formula, system, method, remark, result
clean W(110), "reaction Ru(EtCp)2 → C14H17Ru* + H* (by C-H scission; Ru(EtCp)2 = bis(ethylcyclopentadienyl)ruthenium) at a full inhibitor layer of ethanol (bound by EtOH → C2H5O* + ½ H2; 6.7 per nm²), less one molecule per cell,, 1.48 nm² surface unit cell, gas-phase pressure of 10 Pa", transition-state theory on optB88-vdW//r²SCAN+rVV10, not checked against measurements; the reference layer relaxed to a lower form; with estimated vibrations, "E_a(from adsorbed state, 250 °C) in the Arrhenius rate law 1.33 eV; log k (base 10, k in s⁻¹) for the surface reaction from the adsorbed state at 250 °C -0.1; base-10 logarithm of the reverse rate coefficient in s⁻¹ at 250 °C 6.9; log10 of the reaction probability at 250 °C -12.3"
the reaction SiH3OH* → SiH2OH* + H* on Ru(10-15), -, harmonic transition-state theory on r²SCAN+rVV10//rev-vdW-DF2, "the same calculation in rev-vdW-DF2 missed its lab check on barriers; a bond is so stretched that an adsorbate may be little more than its pieces; it probably has a faster way to split; no saddle, as the path falls straight to the products; a reactant or product has no intact minimum", "log10 of the reverse rate constant in s⁻¹ at 300 °C, per site at unit coverages 10.7"
a C dangling bond (backed by three Si) near the interface of SiO2 on the polar faces of 4H-SiC, "0.8 Å into the 4H-SiC from interface 2, the C face, (000-1), of 4H-SiC against SiO2, total charge 0, reaction: C• + HF → C-F + H", LC-ωPBE, one path at one site in one model; not checked against measurements, energy barrier from the initial state to the transition state 3.59 eV; reverse activation energy 1.09 eV; reaction energy 2.50 eV
amorphous InGaZnO4, "Ga atom (bonded to 4 O; 3.85 Å from the defect) at interstitial H (charge -1; as a hydroxyl; nearest metals In at 2.6 Å, Zn at 2.6 Å, Ga at 2.7 Å, Ga at 2.8 Å and In at 3.0 Å)", LAK on r²SCAN geometries, "such values missed their lab check; a learned potential made the glass; metals trap two of the electrons, and in HSE06 such forms are almost never as stable as charge +1; includes a lasting rearrangement of the glass", ⁷¹Ga quadrupole coupling C_Q (eQV_zz/h) 17.7 MHz
gas-phase reaction AlF3 + H2O → AlF2(OH) + HF, -, ωB97M(2)//PBE0-D3(BJ), not checked against measurements, 298 K reaction enthalpy 38.1 kJ mol⁻¹
Au2/4H-SiC(0001):H (one H on each top-layer Si), "lowest-energy structure found, surface reactions included", HSE06+D3(BJ)//r²SCAN+rVV10, "the same calculation in r2SCAN+rVV10 missed its lab check; it reacts with the surface, and a lower structure may well be missing", E_b = [n E_adatom/slab − E_cluster/slab − (n − 1) E_slab]/n 1.10 eV; binding energy per atom relative to free atoms (positive = bound) 2.10 eV
"Si(111), with one H on each top Si atom", "etch step (*Si)SiH2(OH) + HCl(g) → *SiH + SiH2Cl(OH)(g) (HCl breaking the last Si-Si back bond), 1.15 nm² cell", RPBE//r²SCAN+rVV10, r2SCAN+rVV10 missed its lab check on barriers, ΔE‡ relative to the adsorbed reactants 1.61 eV; transition-state energy relative to the separated reactants 1.56 eV; reverse activation energy relative to the adsorbed products 2.41 eV
single Co adatom on the Cu(100) surface alloy with 25 at.% Sn in the outermost layer, -, r²SCAN+rVV10, "the adatom is metastable, as it's lower once it enters or rearranges the surface; the added element's arrangement is assumed", "adatom–Cu bond length (shortest) at the most stable site 2.38 Å; Δz from the clean surface's topmost atom, at the most stable binding site 1.17 Å; Bader charge at the preferred adsorption site 0.16 e; adatom local spin magnetic moment, magnitude, by Hirshfeld analysis at the energetically most favorable site 2.05 μB"
unsupported 8-cation-layer (101) slab cleaved from ferroelectric o-HfO2 (Pca21), "polar c axis, +3% in-plane biaxial strain, 1 OH⁻ on the P+ face and 1 H⁺ on the P− face per 39 Å²", HSE06 on r²SCAN+rVV10 geometries, this method missed its lab check; sensitive to the arrangement of H; the k-mesh can miss a band edge, bulk-based ionization potential (IP) of the positive polar face 8.45 eV; ionization energy from the bulk VBM at the negative polar surface 6.49 eV
wurtzite ZnO with silicon substituted on 4.17% of cation sites and a compensating cation-vacancy concentration of 4.17% of cation sites, "no applied stress, one SQS realization with cell contents Zn44Si2O48", r2SCAN, not checked against measurements, thickness-mode electromechanical coupling coefficient kt² 7.4 %
"aqueous SiF3-OSi(OH)F2 + OH⁻ reaction (Si–O cleavage, SiO2 cluster model)", "3 extra explicit H2O, [etchant] = 1 M, associative pathway", r²SCAN-D4/SMD//B3LYP-D4, this method missed its lab check, "ΔG(separated reactants → reactant complex) at 25 °C -46.5 kJ mol⁻¹; free energy of intermediate 1 (adduct) at 25 °C with respect to the separated reactants -62.5 kJ mol⁻¹; TS2 free energy vs. free reactants (3 H transfers, 25 °C) -64.8 kJ mol⁻¹; ΔG of the second intermediate vs. separated reactants (adduct, 25 °C) -101.6 kJ mol⁻¹; G(TS3, Si-O forming) − G(separated reactants) at 25 °C -68.9 kJ mol⁻¹; Int3 adduct free energy vs. free reactants (25 °C) -75.0 kJ mol⁻¹"
amorphous In2O3, "O atom (bonded to 3 In; 3.61 Å from the defect) at interstitial H (charge -1; as a hydroxyl; nearest metals In at 2.7 Å, In at 2.8 Å, In at 2.9 Å, In at 3.0 Å and In at 3.1 Å)", r2SCAN, "not checked against measurements; a learned potential made the glass; it may ionize in a larger cell; metals trap two of the electrons, and in HSE06 such forms are almost never as stable as charge +1; without the cell's charged background, about 0.2 eV higher per unit of positive charge; with the core hole its sign may differ", initial-state O 1s binding energy relative to the average for oxygen in the defect-free film -0.29 eV; initial-state O 1s core-level binding energy shift relative to the same atom in the defect-free structure -0.01 eV